Computed values

V3Br7Cl in P3m1, trigonal / r2SCAN+U+rVV10 / μ_V 2.14 μB
lithium strontium manganese bromide Li2SrMnBr6 in R3, rhombohedral / r2SCAN+U+rVV10 / μ_Mn 4.57 μB
potassium bismuth plutonium sulfide K4BiPu3S8 in R-3m, rhombohedral / r2SCAN+rVV10 / μ_Pu 4.75 μB
Mg4NiO5 in C2/m / r2SCAN+U / μ_Ni 1.69 μB
Sc5CoBi2 intermetallic in Pbam, orthorhombic / r2SCAN / μ_Co -0.11 μB
Zr5Au3 in P63/mcm / r2SCAN / μ_Au 0.05 μB
UK2Br4F2 in C2/m, monoclinic / r2SCAN+U / μ_U 1.59 μB / μ_F -0.04 μB
copper gold oxide CuAuO2 in C2/m, monoclinic / r2SCAN / μ_Cu 0.19 μB / μ_O 0.04 μB
chromium tin molybdenum oxide CrSnMoO6 in P4_2nm, tetragonal / r2SCAN+U / μ_Cr 2.43 μB / μ_Mo 0.64 μB
Sc2MgZr4 intermetallic in Cmmm, orthorhombic / r2SCAN / μ_Sc 0.17 μB
barium ytterbium cobalt oxide BaYbCo4O7 in Cc, monoclinic / r2SCAN+U / μ_Yb 0.91 μB
lithium titanium cobalt hydride LiTiCoH6 in F-43m, cubic / r2SCAN / μ_Ti 0.99 μB / μ_Co 0.62 μB
Fe5GaAl2 intermetallic in I4/mmm, tetragonal / r2SCAN / μ_Ga -0.10 μB / μ_Al -0.10 μB
GdPtCrO6 in P-31c / r2SCAN / μ_Gd 6.86 μB / μ_Pt -0.14 μB / μ_Cr 1.38 μB / μ_O -0.08 μB
ytterbium copper molybdenum oxide YbCu2Mo3O12 in P2_1/m, monoclinic / r2SCAN+U / μ_Yb 0.74 μB / μ_Cu 0.49 μB
La2Fe5B4 in C2/m / r2SCAN / μ_La -0.20 μB
cobalt aluminum germanide Co6AlGe in P4/mmm, tetragonal / r2SCAN / μ_Al -0.07 μB / μ_Ge -0.03 μB
cesium palladium uranium sulfide Cs2Pd3US6 in Fmmm, orthorhombic / r2SCAN+rVV10 / μ_U 1.80 μB
Hägg carbide (Fe5C2) / r2SCAN / μ_C -0.15 μB
RbMnNpBr6 in P-31c / r2SCAN+U+rVV10 / μ_Br 0.00 μB
Na3EuTi2Nb2O12 in P1 / r2SCAN / μ_Eu 5.98 μB
silver copper plutonium oxide Ag2CuPuO6 in C2/m, monoclinic / r2SCAN / μ_Ag -0.07 μB / μ_Cu 0.09 μB / μ_Pu 1.27 μB
V3Cr2Al2 in R-3m / r2SCAN / μ_Cr 2.28 μB
titanium niobium antimonide Ti2NbSb in P4/mmm, tetragonal / r2SCAN / μ_Ti 0.10 μB
rubidium uranium neptunium sulfide Rb3U2NpS6 in C2/m, monoclinic / r2SCAN+rVV10 / μ_U 2.56 μB / μ_Np 3.66 μB
thallium manganese zirconium telluride Tl3Mn2ZrTe6 in C2/m, monoclinic / r2SCAN+rVV10 / μ_Mn 4.36 μB / μ_Zr 0.12 μB
CuCo2Fe3P6O24 in R3, rhombohedral / r2SCAN+U / μ_Cu -1.06 μB
scandium nickel telluride Sc6NiTe2 in P-62m, hexagonal / r2SCAN / μ_Ni 0.05 μB
VMgP4O12 in C2/c, monoclinic / r2SCAN+U / μ_V 2.25 μB
NiPt2Au intermetallic in R-3m, rhombohedral / r2SCAN / μ_Ni 1.16 μB / μ_Pt 0.23 μB
NiPt3Ag2 intermetallic in P-3m1, trigonal / r2SCAN / μ_Ni 1.14 μB
W2CrRh9 intermetallic in P4/mmm, tetragonal / r2SCAN / μ_W 0.07 μB / μ_Cr 3.00 μB